{"compound": "monoclinic Rb2TeBr3Cl3", "space_group": "Cm, #8", "method": "MACE-MPA-0 (machine-learned potential)", "E_form [eV/atom]": -1.32}
{"compound": "CaGe2P2", "space_group": "C2/m", "method": "r2SCAN+rVV10", "D(E) averaged from about 0.4 eV below to about 0.4 eV above EF [states/eV per atom]": 0.088}